Simulation summary

Q: What does r2SCAN on HSE06 geometries give for the Be–P complex (Beᵢ–P_N) in wurtzite gallium mononitride (P6₃mc, #186) (charge +1, spin 1/2, about Cs symmetry, nucleus: Ga with 4 N at 1.93 to 1.97 Å, 3.88 Å from the atom with the most spin) (remark: this charge is never the stable one; the isotropic part lacks core polarization; in a test radical the isotropic part was over 25% off the all-electron value)?
A: The ⁶⁹Ga isotropic hyperfine coupling is 51.2 MHz and the dipolar hyperfine coupling T(⁶⁹Ga) (A∥ = A_iso + 2T) is 1.58 MHz.

Q: What does DD-PBE0 on HSE06 geometries give for the F–Li complex (Fᵢ–Li_Zn) in InGaZnO₄ (indium gallium zinc oxide) (P2/m, #10) (Ga and Zn ordered in rows, charge -1, spin 1/2, about C1 symmetry, nucleus: Ga with 1 F at 1.87 Å and 5 O at 1.90 to 2.14 Å, 2.14 Å from the atom with the most spin) (remark: the isotropic part lacks core polarization)?
A: The ⁶⁹Ga isotropic hyperfine coupling is -40.3 MHz and the dipolar hyperfine coupling T(⁶⁹Ga) (A∥ = A_iso + 2T) is 0.80 MHz.